Calculations on NaCuPtO<sub>4</sub> (C2/m) with r2SCAN+U yield a sizes of spin moments (with spin-orbit coupling, Pt) of 0.14 μB and a sizes of spin moments (with spin-orbit coupling, O) of 0.10 μB.

Calculations on IrF<sub>4</sub> (P2<sub>1</sub>/c) with r2SCAN+rVV10 yield a sizes of spin moments (with spin-orbit coupling, Ir) of 0.27 μB.

With r2SCAN meta-GGA, we obtain for Ba<sub>2</sub>TiIrO<sub>6</sub> (Fm-3m) a sizes of spin moments (with spin-orbit coupling, Ir) of 0.22 μB and a net spin moment (with spin-orbit coupling) of 0.48 μB per formula unit.

With r2SCAN meta-GGA, we obtain for Ag3Pd3IrO8 (C2/m) a sizes of spin moments (with spin-orbit coupling, Ir) of 0.38 μB.

Calculations on V<sub>6</sub>Ru<sub>5</sub>Pt (Immm) with r2SCAN meta-GGA yield a sizes of spin moments (with spin-orbit coupling, Pt) of 0.22 μB and a net spin moment (with spin-orbit coupling) of 6.56 μB per formula unit.

With r2SCAN+rVV10, we obtain for Ir(SO<sub>4</sub>)<sub>2</sub> (C2/m) a sizes of spin moments (with spin-orbit coupling, Ir) of 0.30 μB.

With r2SCAN+rVV10, we obtain for Cl8IrLi2Na (No. 2) a sizes of spin moments (with spin-orbit coupling, Ir) of 0.46 μB.

With r2SCAN meta-GGA, we obtain for TlAgIrF<sub>6</sub> (C2) a sizes of spin moments (with spin-orbit coupling, Ir) of 0.05 μB and a net spin moment (with spin-orbit coupling) of 0.08 μB per formula unit.

With r2SCAN+rVV10, we obtain for Rb<sub>2</sub>IrBr<sub>2</sub>Cl<sub>4</sub> (I4/mmm) a sizes of spin moments (with spin-orbit coupling, Ir) of 0.20 μB and a net spin moment (with spin-orbit coupling) of 0.42 μB per formula unit.

Calculations on CaCuPtO<sub>4</sub> (C2/c) with r2SCAN meta-GGA yield a sizes of spin moments (with spin-orbit coupling, Cu) of 0.62 μB.

With r2SCAN meta-GGA, we obtain for SrIrV<sub>2</sub>O<sub>8</sub> (P-3m1) a sizes of spin moments (with spin-orbit coupling, Ir) of 0.12 μB.

Calculations on Sr<sub>3</sub>Ir<sub>2</sub>O<sub>7</sub> (P2/c) with r2SCAN meta-GGA yield a sizes of spin moments (with spin-orbit coupling, Ir) of 0.16 μB.